Calculated properties

Crystal & Space group & Theory & Result \\
\hline
Zr₈MnGa₂ & #71 & DFT-r2SCAN & electrons per atom (filled shells, Zr 4d) 3.1; band centre from the Fermi level (filled shells, Zr 4d) -1.54 eV; electrons per atom (filled shells, Mn 3d) 5.9; band centre from the Fermi level (filled shells, Mn 3d) -1.85 eV; electrons per atom (filled shells, Ga 4s) 1.2; band centre from the Fermi level (filled shells, Ga 4s) -6.70 eV \\
Sr2Pd2Ag & Immm & DFT-r2SCAN & electrons per atom (filled shells, Pd 4d) 9.6; band centre from the Fermi level (filled shells, Pd 4d) -2.66 eV; electrons per atom (filled shells, Ag 4d) 9.9; band centre from the Fermi level (filled shells, Ag 4d) -4.91 eV \\
Y8CTe3Se3 & R-3m & r2SCAN+rVV10 & electrons per atom (filled shells, Y 4d) 2.2; electrons per atom (filled shells, C 2p) 3.3; band centre from the Fermi level (filled shells, C 2p) -2.64 eV; electrons per atom (filled shells, Te 5s) 1.6; band centre from the Fermi level (filled shells, Te 5s) -12.56 eV; electrons per atom (filled shells, Te 5p) 4.5 \\
Cs₂PbO₃ & #63 & DFT-r2SCAN & electrons per atom (filled shells, O 2p) 5.0; band centre from the valence band top (filled shells, O 2p) -1.01 eV \\
Ta2Mo9 & C2/m & DFT-r2SCAN & electrons per atom (filled shells, Ta 5d) 3.9; band centre from the Fermi level (filled shells, Ta 5d) -2.55 eV; electrons per atom (filled shells, Mo 4d) 5.2; band centre from the Fermi level (filled shells, Mo 4d) -2.71 eV \\
C8H8BiCl3N4 & P-1 & r2SCAN+rVV10 & electrons per atom (filled shells, N 2p) 3.6; band centre from the valence band top (filled shells, N 2p) -4.56 eV; electrons per atom (filled shells, H 1s) 0.7; band centre from the valence band top (filled shells, H 1s) -6.16 eV; electrons per atom (filled shells, Cl 3p) 5.5; band centre from the valence band top (filled shells, Cl 3p) -1.45 eV \\
Ag6Br5F & P3m1 & r2SCAN+rVV10 & electrons per atom (filled shells, Ag 4d) 9.9; band centre from the valence band top (filled shells, Ag 4d) -2.85 eV; electrons per atom (filled shells, Br 4p) 5.5; band centre from the valence band top (filled shells, Br 4p) -3.07 eV; electrons per atom (filled shells, F 2p) 5.7; band centre from the valence band top (filled shells, F 2p) -2.97 eV \\
La2AgIn8 & P4/mmm & DFT-r2SCAN & electrons per atom (filled shells, In 5s) 1.2; band centre from the Fermi level (filled shells, In 5s) -5.30 eV; electrons per atom (filled shells, In 5p) 1.8; band centre from the Fermi level (filled shells, In 5p) -2.79 eV \\
Sr2MgPt3Ge4 & P-4m2 & DFT-r2SCAN & electrons per atom (filled shells, Pt 5d) 9.1; band centre from the Fermi level (filled shells, Pt 5d) -3.64 eV; electrons per atom (filled shells, Ge 4s) 1.6; band centre from the Fermi level (filled shells, Ge 4s) -8.76 eV; electrons per atom (filled shells, Ge 4p) 3.2; band centre from the Fermi level (filled shells, Ge 4p) -3.08 eV \\
Sn₂IF₃ & #20 & DFT-r2SCAN & electrons per atom (filled shells, F 2p) 5.6; band centre from the valence band top (filled shells, F 2p) -5.22 eV \\
Ca₂Pt₄SnSi₃ & #115 & DFT-r2SCAN & electrons per atom (filled shells, Pt 5d) 9.1; band centre from the Fermi level (filled shells, Pt 5d) -4.17 eV; electrons per atom (filled shells, Sn 5s) 1.4; band centre from the Fermi level (filled shells, Sn 5s) -8.34 eV; electrons per atom (filled shells, Sn 5p) 2.9; band centre from the Fermi level (filled shells, Sn 5p) -4.11 eV \\
Pt12ZnGa3 & P4/mmm & DFT-r2SCAN & electrons per atom (filled shells, Pt 5d) 8.9; band centre from the Fermi level (filled shells, Pt 5d) -3.41 eV; electrons per atom (filled shells, Zn 3d) 10; band centre from the Fermi level (filled shells, Zn 3d) -7.02 eV; electrons per atom (filled shells, Ga 4s) 1.3; band centre from the Fermi level (filled shells, Ga 4s) -6.74 eV \\
La₈GaGe₅ & #82 & DFT-r2SCAN & electrons per atom (filled shells, La 5d) 2.0; band centre from the Fermi level (filled shells, La 5d) -1.62 eV; electrons per atom (filled shells, La 4f) 0.1; band centre from the Fermi level (filled shells, La 4f) -0.91 eV; electrons per atom (filled shells, Ga 4s) 1.3; band centre from the Fermi level (filled shells, Ga 4s) -5.48 eV \\
Rb₂TlPaF₈ & #119 & DFT-r2SCAN & electrons per atom (filled shells, Rb 4p) 6.0; band centre from the valence band top (filled shells, Rb 4p) -7.73 eV; electrons per atom (filled shells, Tl 6s) 1.9; band centre from the valence band top (filled shells, Tl 6s) -1.43 eV; electrons per atom (filled shells, Tl 6p) 0.4; band centre from the valence band top (filled shells, Tl 6p) -2.88 eV \\
PdPt₉In₂ & #123 & DFT-r2SCAN & electrons per atom (filled shells, In 5p) 2.1; band centre from the Fermi level (filled shells, In 5p) -4.86 eV \\
Rh₄GeSi₃ & #6 & DFT-r2SCAN & electrons per atom (filled shells, Si 3p) 2.6; band centre from the Fermi level (filled shells, Si 3p) -4.23 eV \\
Ba₄SbP & #123 & r2SCAN+rVV10 & electrons per atom (filled shells, P 3p) 4.9; band centre from the Fermi level (filled shells, P 3p) -2.45 eV \\
C₆H₅Ag₂BrO₅S & #14 & r2SCAN+rVV10 & electrons per atom (filled shells, O 2p) 4.9; band centre from the valence band top (filled shells, O 2p) -4.60 eV; electrons per atom (filled shells, S 3p) 1.3; band centre from the valence band top (filled shells, S 3p) -7.50 eV; electrons per atom (filled shells, Br 4p) 4.9; band centre from the valence band top (filled shells, Br 4p) -3.57 eV \\
LaMgSiH & #129 & DFT-r2SCAN & electrons per atom (filled shells, La 5d) 2.1; band centre from the Fermi level (filled shells, La 5d) -3.24 eV; electrons per atom (filled shells, La 4f) 0.2; band centre from the Fermi level (filled shells, La 4f) -2.14 eV; electrons per atom (filled shells, Si 3p) 3.7; band centre from the Fermi level (filled shells, Si 3p) -2.27 eV \\
Mg₃ZnIn₃ & #65 & DFT-r2SCAN & electrons per atom (filled shells, Zn 3d) 10; band centre from the Fermi level (filled shells, Zn 3d) -7.62 eV; electrons per atom (filled shells, In 5s) 1.5; band centre from the Fermi level (filled shells, In 5s) -5.41 eV; electrons per atom (filled shells, In 5p) 2.7; band centre from the Fermi level (filled shells, In 5p) -2.94 eV \\
Bi2MnF12 & P1 & r2SCAN+U & electrons per atom (filled shells, F 2p) 5.5; band centre from the valence band top (filled shells, F 2p) -2.14 eV \\
In₂Ga₃ & #166 & DFT-r2SCAN & electrons per atom (filled shells, In 5s) 1.2; band centre from the Fermi level (filled shells, In 5s) -4.89 eV; electrons per atom (filled shells, In 5p) 1.7; band centre from the Fermi level (filled shells, In 5p) -3.77 eV; electrons per atom (filled shells, Ga 4s) 1.2; band centre from the Fermi level (filled shells, Ga 4s) -5.72 eV \\
Ca3AgSn3Bi2 & P-62m & r2SCAN+rVV10 & electrons per atom (filled shells, Bi 6s) 1.8; band centre from the Fermi level (filled shells, Bi 6s) -11.20 eV; electrons per atom (filled shells, Bi 6p) 4.1; band centre from the Fermi level (filled shells, Bi 6p) -2.69 eV \\
La6Bi3Sb2Se & C2/m & r2SCAN+rVV10 & electrons per atom (filled shells, La 5d) 2.0; electrons per atom (filled shells, La 4f) 0.2; band centre from the Fermi level (filled shells, La 4f) -1.73 eV; electrons per atom (filled shells, Bi 6s) 1.6; band centre from the Fermi level (filled shells, Bi 6s) -10.63 eV; electrons per atom (filled shells, Bi 6p) 3.7 \\
C7H7BrO & P21 & r2SCAN+rVV10 & electrons per atom (filled shells, C 2p) 2.8; band centre from the valence band top (filled shells, C 2p) -4.69 eV; electrons per atom (filled shells, H 1s) 0.7; band centre from the valence band top (filled shells, H 1s) -5.79 eV; electrons per atom (filled shells, O 2p) 4.8; band centre from the valence band top (filled shells, O 2p) -4.07 eV \\
LaYRh₂Ge₄ & #71 & DFT-r2SCAN & electrons per atom (filled shells, La 5d) 2.0; band centre from the Fermi level (filled shells, La 5d) -2.35 eV; electrons per atom (filled shells, La 4f) 0.2; band centre from the Fermi level (filled shells, La 4f) -1.75 eV; electrons per atom (filled shells, Y 4d) 2.2; band centre from the Fermi level (filled shells, Y 4d) -2.82 eV \\
FeNi₅Pd₂ & #139 & DFT-r2SCAN & electrons per atom (filled shells, Fe 3d) 6.6; band centre from the Fermi level (filled shells, Fe 3d) -3.59 eV; electrons per atom (filled shells, Ni 3d) 8.8; band centre from the Fermi level (filled shells, Ni 3d) -2.14 eV; electrons per atom (filled shells, Pd 4d) 9.3; band centre from the Fermi level (filled shells, Pd 4d) -3.25 eV \\
C8H8Ag2N6O11Zn & P-1 & r2SCAN+rVV10 & electrons per atom (filled shells, Ag 4d) 9.8; band centre from the valence band top (filled shells, Ag 4d) -1.74 eV; electrons per atom (filled shells, Zn 3d) 10; band centre from the valence band top (filled shells, Zn 3d) -4.89 eV; electrons per atom (filled shells, C 2p) 2.1; band centre from the valence band top (filled shells, C 2p) -6.48 eV \\
CaRhCuGe2 & I-4m2 & DFT-r2SCAN & electrons per atom (filled shells, Ge 4p) 3.2; band centre from the Fermi level (filled shells, Ge 4p) -3.37 eV \\
Mg₈Ag₂Ga & #71 & DFT-r2SCAN & electrons per atom (filled shells, Ag 4d) 9.9; band centre from the Fermi level (filled shells, Ag 4d) -5.47 eV; electrons per atom (filled shells, Ga 4s) 1.7; band centre from the Fermi level (filled shells, Ga 4s) -6.34 eV; electrons per atom (filled shells, Ga 4p) 3.9; band centre from the Fermi level (filled shells, Ga 4p) -2.48 eV \\
davanite (K₂TiSi₆O₁₅) & - & DFT-r2SCAN & electrons per atom (filled shells, O 2p) 5.2; band centre from the valence band top (filled shells, O 2p) -2.89 eV \\
LiVCl₃ & #12 & r2SCAN+U & electrons per atom (filled shells, V 3d) 3.6; band centre from the valence band top (filled shells, V 3d) -0.80 eV; electrons per atom (filled shells, Cl 3p) 5.6; band centre from the valence band top (filled shells, Cl 3p) -3.67 eV \\